Q: What does r²SCAN give for Nb₄VMo (space group P3̄m1)?
A: The principal component of the electric field gradient at the vanadium site is 0.29 ×10²¹ V/m², the (V_xx − V_yy)/V_zz at the V site is 0.00, the magnitude of e²qQ/h at the V site is 0.367 MHz, the highest nuclear quadrupole resonance frequency of vanadium is 0.079 MHz, the principal component of the electric field gradient at the molybdenum site is -2.13 ×10²¹ V/m² and the (V_xx − V_yy)/V_zz at the Mo site is 0.00.

Q: What does r2SCAN+U give for Sr₂CuRuO₆ (space group I4/m)?
A: The principal component of the electric field gradient at the strontium site is -3.57 ×10²¹ V/m², the (V_xx − V_yy)/V_zz at the Sr site is 0.00, the magnitude of e²qQ/h at the Sr site is 26.3 MHz, the highest nuclear quadrupole resonance frequency of strontium is 4.39 MHz, the principal component of the electric field gradient at the copper site is -17.7 ×10²¹ V/m² and the (V_xx − V_yy)/V_zz at the Cu site is 0.00.

Q: What does r2SCAN+U give for RaMn(PO₄)F₂ (space group P2₁/c)?
A: The principal component of the electric field gradient at the radium site is 22.1 ×10²¹ V/m², the (V_xx − V_yy)/V_zz at the Ra site is 0.96, the principal component of the electric field gradient at the phosphorus site is -2.27 ×10²¹ V/m² and the (V_xx − V_yy)/V_zz at the P site is 0.46.

Q: What does r²SCAN give for TaMo2Fe9 (space group R-3m)?
A: The principal component of the electric field gradient at the tantalum site is 22.0 ×10²¹ V/m², the (V_xx − V_yy)/V_zz at the Ta site is 0.00, the magnitude of e²qQ/h at the Ta site is 1686 MHz, the highest nuclear quadrupole resonance frequency of tantalum is 361 MHz, the principal component of the electric field gradient at the molybdenum site is 3.71 ×10²¹ V/m² and the (V_xx − V_yy)/V_zz at the Mo site is 0.00.

Q: What does r2SCAN+rVV10 give for C19H15BiO4S (space group P-1)?
A: The principal component of the electric field gradient at the bismuth site is 103 ×10²¹ V/m², the (V_xx − V_yy)/V_zz at the Bi site is 0.71, the magnitude of e²qQ/h at the Bi site is 1047 MHz, the highest nuclear quadrupole resonance frequency of bismuth is 167 MHz, the principal component of the electric field gradient at the sulfur site is -2.63 ×10²¹ V/m² and the (V_xx − V_yy)/V_zz at the S site is 0.79.

Q: What does r²SCAN give for Ca₂N₂At (space group C2/c)?
A: The principal component of the electric field gradient at the calcium site is 2.19 ×10²¹ V/m², the (V_xx − V_yy)/V_zz at the Ca site is 0.94, the magnitude of e²qQ/h at the Ca site is 2.16 MHz, the highest nuclear quadrupole resonance frequency of calcium is 0.420 MHz, the principal component of the electric field gradient at the nitrogen site is -6.92 ×10²¹ V/m² and the (V_xx − V_yy)/V_zz at the N site is 0.09.

Task: estimate the r²SCAN result for Ti₅MnCo₄ (space group P4/mmm).
Answer: principal component of the electric field gradient at the manganese site 2.20 ×10²¹ V/m², (V_xx − V_yy)/V_zz at the Mn site 0.00, magnitude of e²qQ/h at the Mn site 17.6 MHz and highest nuclear quadrupole resonance frequency of manganese 5.27 MHz

Q: What does r²SCAN give for YCr₂C₂ (space group Fddd)?
A: The principal component of the electric field gradient at the yttrium site is -7.50 ×10²¹ V/m², the (V_xx − V_yy)/V_zz at the Y site is 0.23, the principal component of the electric field gradient at the chromium site is 1.94 ×10²¹ V/m², the (V_xx − V_yy)/V_zz at the Cr site is 0.91, the magnitude of e²qQ/h at the Cr site is 7.03 MHz and the highest nuclear quadrupole resonance frequency of chromium is 3.97 MHz.

Task: estimate the r2SCAN+U+rVV10 result for NH4CuPO4·H2O (space group Pmn21).
Answer: principal component of the electric field gradient at the nitrogen site 1.07 ×10²¹ V/m², (V_xx − V_yy)/V_zz at the N site 0.99, magnitude of e²qQ/h at the N site 0.531 MHz, highest nuclear quadrupole resonance frequency of nitrogen 0.529 MHz, principal component of the electric field gradient at the copper site 27.6 ×10²¹ V/m² and (V_xx − V_yy)/V_zz at the Cu site 0.06

Task: estimate the r²SCAN result for MgPt₄CuGa₂ (space group R3̄m).
Answer: principal component of the electric field gradient at the magnesium site 0.07 ×10²¹ V/m², (V_xx − V_yy)/V_zz at the Mg site 0.00, magnitude of e²qQ/h at the Mg site 0.336 MHz, highest nuclear quadrupole resonance frequency of magnesium 0.101 MHz, principal component of the electric field gradient at the copper site -0.23 ×10²¹ V/m² and (V_xx − V_yy)/V_zz at the Cu site 0.00

Q: What does r2SCAN+rVV10 give for CsAgYCl₅ (space group C2/c)?
A: The principal component of the electric field gradient at the yttrium site is 3.02 ×10²¹ V/m² and the (V_xx − V_yy)/V_zz at the Y site is 0.72.

Task: estimate the r²SCAN result for V₆MoAl (space group Amm2).
Answer: principal component of the electric field gradient at the molybdenum site -3.87 ×10²¹ V/m², (V_xx − V_yy)/V_zz at the Mo site 0.66, magnitude of e²qQ/h at the Mo site 2.06 MHz, highest nuclear quadrupole resonance frequency of molybdenum 0.576 MHz, principal component of the electric field gradient at the aluminum site -0.68 ×10²¹ V/m² and (V_xx − V_yy)/V_zz at the Al site 0.40

Q: What does r²SCAN give for Pt₁₂ZnGa₃ (space group P4/mmm)?
A: The principal component of the electric field gradient at the zinc site is 0.09 ×10²¹ V/m², the (V_xx − V_yy)/V_zz at the Zn site is 0.00, the magnitude of e²qQ/h at the Zn site is 0.270 MHz and the highest nuclear quadrupole resonance frequency of zinc is 0.081 MHz.

Q: What does r2SCAN+rVV10 give for Pb₂HgO₂Cl₂ (space group C2/m)?
A: The principal component of the electric field gradient at the lead site is 28.7 ×10²¹ V/m², the (V_xx − V_yy)/V_zz at the Pb site is 0.84, the principal component of the electric field gradient at the oxygen site is 7.67 ×10²¹ V/m², the (V_xx − V_yy)/V_zz at the O site is 0.07, the magnitude of e²qQ/h at the O site is 4.75 MHz and the highest nuclear quadrupole resonance frequency of oxygen is 1.42 MHz.

Q: What does r²SCAN give for FeIrGa (space group P6̄2m)?
A: The principal component of the electric field gradient at the iron site is 3.16 ×10²¹ V/m², the (V_xx − V_yy)/V_zz at the Fe site is 0.29, the principal component of the electric field gradient at the gallium site is 8.56 ×10²¹ V/m², the (V_xx − V_yy)/V_zz at the Ga site is 0.49, the magnitude of e²qQ/h at the Ga site is 35.4 MHz and the highest nuclear quadrupole resonance frequency of gallium is 18.4 MHz.

Q: What does r²SCAN give for Ba5Ga6 (space group P63/mcm)?
A: The principal component of the electric field gradient at the gallium site is -4.03 ×10²¹ V/m², the (V_xx − V_yy)/V_zz at the Ga site is 0.18, the magnitude of e²qQ/h at the Ga site is 16.7 MHz and the highest nuclear quadrupole resonance frequency of gallium is 8.38 MHz.